[DFT-LDA] orthorhombic tantalum titanium silicide (TaTiSi4) in Amm2, no. 38, on the lattice of ZrTiSi4: density of electronic states g(E) within roughly 0.2 eV on either side of the Fermi level = 0.487 states/eV per atom
[GGA-PBEsol] monoclinic Co3GeHfSi3Ti in Pm, no. 6, +4.5% shear strain between [010] and [001]: density of electronic states g(E) within roughly 0.2 eV on either side of the Fermi level = 0.619 states/eV per atom, energy relative to the unstrained structure = 6.063 meV per atom, shearing stress (τ) = 3.276 GPa